Within revTPSS, monoclinic Mo₂YLaN₆ [Pm, monoclinic] (remark: doubtful: it includes the strain energy of another functional's geometry) is found to have an energy of formation of -0.82 eV per atom.

Within DFT (PBEsol), orthorhombic Pt₂Ir₂Sr₄CN₃ [Fmmm, orthorhombic] is found to have an energy of formation of -0.59 eV per atom.

tetragonal AgCu₃Mg₄Ba₄ [I4mm, tetragonal] was studied in r2SCAN+SOC (remark: doubtful: it includes the strain energy of another functional's geometry), where its energy of formation equals -0.05 eV per atom.

Within DFT (LDA), trigonal PbMg₂S₃ [P3̄m1, trigonal] (remark: doubtful: it includes the strain energy of another functional's geometry) is found to have an energy of formation of -1.29 eV per atom.

Sn4Te4SSe3 [Cm] was studied in DFT (LDA) (remark: doubtful: it includes the strain energy of another functional's geometry), where its energy of formation equals -0.22 eV per atom.

Within DFT (PBEsol), In7PAs6 [R3m] is found to have an energy of formation of -0.19 eV per atom.

Within r2SCAN+D4, rhombohedral B₇NAs₆ [R3, rhombohedral] (remark: doubtful: it includes the strain energy of another functional's geometry) is found to have an energy of formation of -0.09 eV per atom.

Within hybrid DFT (HSE06), In6P3SbAs2 [Cm] is found to have an energy of formation of -0.29 eV per atom.